Simulation summary

* (100)-oriented epsilon-copper(I) antimonide surface [Pmmn], thickness t = 8.6 Å: r2SCAN calculated band gap 0.00 eV
* GeSi2N4 [P21/m], (010) surface, 7.4 Å film: PBEsol mean distance to the nearest neighbour 1.708 Å, distance between the film's outermost nuclei 6.520 Å, shortest distance between two atoms 1.610 Å
* cubic Cu4BrCl3 [P-43m]: PBEsol longitudinal speed of sound in a polycrystal 3.997 km/s, transverse speed of sound in a polycrystal 1.536 km/s, elastic Debye temperature 193.2 K
* hexagonal ZrSiC2 [P6_3mc]: PBEsol formation energy 0.02 eV per atom